| Compound | Space group | System | Method | Remark | Result |
|---|---|---|---|---|---|
| radium barium oxide (Ra4BaO5) | R-3m | - | r2SCAN+rVV10 | - | shear modulus G 29 GPa; modulus of elasticity in tension 77 GPa |
| hafnium niobium silicide (Hf2NbSi2) | P4/mbm | (201) surface | r²SCAN | - | workfunction 4.29 eV |
| La4O4SeS2 | Amm2 | As-for-Se substitution | the study of a defect (r2SCAN, against HSE06's band edges, with one trapped carrier's self-interaction removed) | - | energy of formation of the defect with the Fermi energy at the gap centre, in the growth limit that favours it 2.27 eV |
| Hf2NiSi4SbTe | Cmmm | - | r²SCAN | - | ΔE_f -0.54 eV atom⁻¹ |
| In4PbBi2Te | P4mm | - | r2SCAN+rVV10 | - | shear modulus G 9 GPa; modulus of elasticity in tension 24 GPa |
| Sb3AsS6 | Pmc21 | - | r2SCAN+rVV10 | - | shear modulus G 17 GPa; modulus of elasticity in tension 41 GPa |
| BeCdGe2As4 | I-4 | - | HSE | - | average volume per atom 22.4 A^3/atom |
| cesium copper tantalum selenide (Cs2CuTaSe4) | Fddd | - | r2SCAN+rVV10 | - | density ρ 5.20 g/cm³; E_hull (compound itself excluded from the hull) -15 meV/atom; cohesive energy 4.26 eV atom⁻¹ |
| CsNaLa2Th5Sb8 | P-3m1 | - | r2SCAN+rVV10 | - | ΔE_f -1.10 eV atom⁻¹ |
| MgSi4C4O | P-3m1 | - | r2SCAN+rVV10 | - | ΔE_f -0.82 eV atom⁻¹ |
| CuInSi4P4 | P1 | (211) surface | r²SCAN | may be polar | specific surface energy 1.13 J/m2 |
| calcium beryllium vanadium oxide (Ca3BeV12O32) | P1 | - | r2SCAN+U | - | shear modulus G 35 GPa; modulus of elasticity in tension 88 GPa |